Simulation summary

WCl6 on Ru(0001) with every fcc hollow filled by H, molecular adsorption, coverage 0.99 nm⁻² by r²SCAN+rVV10 → smallest interatomic distance between non-bonded adsorbate Cl and surface Ru atoms 3.45 Å, maximum adsorption-induced W–Cl bond length change 0.027 Å